Task: estimate the GGA-PBE result for MgZn5O6 (P31m) (+2% biaxial strain in the (10-10) plane).
Answer: energy relative to the unstrained cell 5.518 meV/atom and mean in-plane stress, positive in tension 3.751 GPa

Task: estimate the CHGNet 0.3.0 (machine-learned potential) result for ScAl3O6 (Cm) (+3.6% biaxial strain in the (100) plane, other dimensions held).
Answer: energy relative to the unstrained cell 30.15 meV/atom and mean in-plane stress, positive in tension 11.74 GPa

Q: What does GFN1-xTB (tight binding) give for Sn4Ge9Si3 (P3m1) (+3% uniaxial strain along [0001], other dimensions held)?
A: The energy relative to the unstrained cell is 8.242 meV/atom and the uniaxial stress, positive in tension is 3.203 GPa.

Q: What does GGA-PBE give for MgCd3S4 (Amm2) (-4.5% uniaxial strain along [001])?
A: The energy relative to the unstrained cell is 4.319 meV/atom and the uniaxial stress, positive in tension is -1.096 GPa.